Computed values

At the ωB97M-V//r2SCAN+rVV10 level, the reaction O-H* + Mo(NtBu)2(NMe2)2 → O-Mo(NtBu)2(NMe2)* + HNMe2 (first ligand exchange) on hydroxylated HfO2 (monoclinic) (-111), 2.3 terminal + 2.3 bridging OH/nm^2 (surface cell area 1.31 nm²) (remark: not checked against measurements) shows an adsorption energy before reaction (negative if bound) of -2.45 eV, a reaction energy (from the separated reactants to the separated products) of -1.56 eV, a reaction energy (from the separated reactants to the separated products, at the best site found) of -2.83 eV, a reaction energy (from the separated reactants to the adsorbed products, before desorption) of -2.62 eV and a desorption energy of the gaseous product of 1.05 eV.